| formula | system | method | remark | E<sub>vac</sub> − E<sub>CBM</sub>(bulk) averaged over both faces [eV] |
|---|---|---|---|---|
| vacuum-separated HfO<sub>2</sub> (111) slab containing 5 cation planes and constructed from the nonpolar orthorhombic structure (space group Pbcn) | indexed with a = 4.9 Å, b = 5.7 Å, c = 5.2 Å, 2 × (O → 2 F) per 48 Å² surface cell on each side | one-shot HSE06 on r²SCAN+rVV10 orbitals and geometries | not checked against measurements; the k-mesh can miss a band edge | 3.34 |